First-principles data

Task: estimate the r2SCAN meta-GGA result for orthorhombic Sc2Ni2B8H in Amm2 (treated as non-magnetic).
Answer: crystal density 4.58 g/cm³, cohesion energy 5.77 eV/atom and Fermi-level density of states 0.366 per eV per atom

Q: What does r²SCAN+rVV10 give for monoclinic Ca3La8N9H2 in C2/m?
A: The average volume per atom is 18 A^3/atom.

Q: What does DFT-LDA give for tetragonal AcNiGe3 in I4mm?
A: The average volume per atom is 19 A^3/atom.

Task: estimate the VASP (PBEsol with hybrid band edges) result for beryllium-doped GaP with a dopant concentration of 10^17.9 cm⁻³, annealed at 375 °C after growth at 725 °C, an anion share of 0.5 and a hydrogen partial pressure of 10^−1.5 bar.
Answer: log10 hole carrier concentration (cm-3) 17.82, decimal logarithm of the compensation charge density in cm⁻³ 14.88 and μ − μ_sat -0.368 eV

Task: estimate the DFT (PBE) result for the (111) face of cubic Ni3As in Pm-3m (treated as non-magnetic).
Answer: E_surf 1.1 J/m2

Q: What does r2SCAN meta-GGA give for orthorhombic Na13C6H6Cl13 in Cccm?
A: The crystal density is 2.16 g/cm³, the decomposition energy ΔE_d (compound minus competing phases) is 36 meV/atom and the cohesion energy is 3.83 eV/atom.

Q: What does r²SCAN+rVV10 give for hexagonal Sc4C2PI in P-6m2?
A: The crystal density is 4.32 g/cm³, the decomposition energy ΔE_d (compound minus competing phases) is 56 meV/atom, the cohesion energy is 5.69 eV/atom and the Fermi-level density of states is 0.13 per eV per atom.

Task: estimate the r2SCAN meta-GGA result for the (001) face of tetragonal Nb3CuPb in P4/nmm.
Answer: E_surf 0.2 J/m2

Q: What does our DFT code (PBEsol) give for Si: silicon with 1 B added and 2 Si removed, structure 189a96?
A: The E − E_initial is -2.93 eV.

Task: estimate the r²SCAN+rVV10 result for Ba2ZnBr2Cl4 in P21.
Answer: magnetic moment per atom 0.0 μB per atom

Q: What does VASP (PBE+U) give for GaN:Ca?
A: The defect level above the VBM is 0.6873 eV, the activation energy for hole capture is 0.0365 eV, the log10 of the capture coefficient for holes is -5.40 cm³/s and the PL emission energy is 2.15 eV.

Task: estimate the DFT (PBE) result for cubic Th3Si in Pm-3m.
Answer: crystal density 10.98 g/cm³, decomposition energy ΔE_d (compound minus competing phases) 239 meV/atom, cohesion energy 6.03 eV/atom and Fermi-level density of states 1.24 per eV per atom